Computed values

Within HSE06 on r²SCAN geometries, an O atom (bonded to 1 In and 2 Ga; 2.94 Å from the defect) at an O vacancy holding two H (charge 0; as two H on metals; the missing O was bonded to 2 In and 1 Ga; nearest metals Ga at 1.7 Å, In at 2.2 Å, In at 2.2 Å, In at 3.6 Å and Ga at 3.7 Å) in amorphous In-Ga mixed oxide with a molar In-to-Ga ratio of 1:1 (remark: such values missed their lab check; a learned potential made the glass) is found to have a ¹⁷O quadrupole coupling constant (C_Q) of 5.36 MHz.
An O atom (bonded to 3 In at 2.06 to 2.14 Å) in amorphous In-Zn mixed oxide with a molar In-to-Zn ratio of 2:1 (defect-free, quenched sample 8) was studied in r²SCAN with semicore states (remark: such values missed their lab check; a learned potential made the glass), where its ¹⁷O quadrupole coupling constant (C_Q) equals 4.92 MHz.